hydrogen interstitial (H_i) in a-In-Sn-Zn-O with In:Sn:Zn = 3:1:2 was studied in HSE06 (relaxed in HSE06) (remark: a learned potential made the glass; not checked against measurements; the RPA puts such levels lower in energy), where its standard deviation σ over samples of the transition energy level ε(+1/-1), based on the energetically preferred site of each charge state, with q = -1 limited to hydride geometries equals 0.09 eV.